First-principles data

formula & system & method & remark & absolute domain-to-domain energy difference of the defect [eV] \\
\hline
a proton bound to O at the head-to-tail 90° domain wall on (011) in polar orthorhombic (Pca21) Hf0.5Zr0.5O2 & a twin that exchanges b and c, by the operation (a,c,b), cations ordered in planes that alternate along a, charge +1, defect at (0.25, 0.75, 0.75) of the non-polar parent's cell, 3-fold O site, one defect per 75 Å² of wall & PBEsol on r2SCAN+rVV10 geometries & not checked against measurements; the periodic cell distorts the wall's potential step; uncorrected for its images' field, which can attract the wall & 0.001 \\